Compound, Case, Method, Remark, ¹¹⁵In quadrupolar coupling constant C_Q [MHz], EFG asymmetry parameter η
amorphous In-Ga-O with In:Ga = 3:1, "In atom (bonded to 5 O and 1 H; to 6 O without the defect; 1.92 Å from the defect) at an O vacancy holding two H (charge 0; as two H on metals; the missing O was bonded to 4 In; nearest metals In at 2.2 Å, In at 2.2 Å, In at 2.2 Å, In at 2.4 Å and In at 3.7 Å)", DFT-r2SCAN, "such values missed their lab check, which had only other elements; a learned potential made the glass; the sign means little, as η is near 1", -195, 0.93